Simulation summary

| formula | symmetry | system | experimental value | method | remark | result |
|---|---|---|---|---|---|---|
| KH | Fm-3m | - | a = 5.7 Å (B1), density 1.43 g/cm³ (298 K) | PBEsol | - | a 5.575 Å; theoretical density 1.538 g/cm³; average nearest-neighbor distance 2.787 Å; mean K–neighbor distance (6 nearest neighbors) 2.787 Å |
| Ge2Bi2Se5 | Cm | (010) surface, 11.5 Å film | - | r2SCAN | - | average nearest-neighbor distance 2.593 Å; vertical distance between the film's topmost and bottommost nuclei 8.918 Å; shortest nearest-neighbor distance 2.523 Å |
| TiPd | P21/m | (010) surface, 11.3 Å film | - | HSE06 | doubtful: it includes the strain energy of another functional's geometry | surface energy γ 1.92 J/m² |
| HfZr4C4 | I4/m | - | - | PBEsol | - | density of states within about 0.4 eV of the Fermi energy 0.294 states/eV per atom |
| vacancy-ordered double perovskite K2TiCl6 | Fm-3m | (111) surface, 5.6 Å film | - | HSE06 | - | theoretical lowest direct bandgap 3.710 eV |
| Ba₂BiNbO₆(010) | C2/m, no. 12 | thickness t = 12.0 Å | - | HSE06 | - | conduction band minimum below the vacuum level 2.15 eV |
| Al₂GaPSb₂(010) | Cm, no. 8 | thickness t = 10.5 Å | - | HSE06 | - | surface energy γ 0.64 J/m² |
| monoclinic InVO4 | C2/m | Nb substituting for In (site 1 of 2), 25% Nb | - | r2SCAN+rVV10 | - | net spin magnetisation per cell 2 μB; maximum spin magnetic moment on a single atom 0.674 μB |